Q: What does r2SCAN give for K<sub>2</sub>(OH)Br [P2<sub>1</sub>/m, #11]?
A: The isochoric specific heat at 298 K is 0.599 J/(g K).